When LaSrSb2As2 (space group Amm2) is calculated with DFT-HSE06 (remark: doubtful: it includes the strain energy of another functional's geometry), the formation energy per atom is -0.97 eV per atom. When Ta2GaSi (space group R3m) is calculated with TM, the formation energy per atom is -0.03 eV per atom. When VGaRu2 (space group P4/mmm, #123) is calculated with DFT (LDA), the formation energy per atom is -0.37 eV per atom. When La2PtZn (space group Amm2) is calculated with DFT-r2SCAN, the formation energy per atom is -0.78 eV per atom.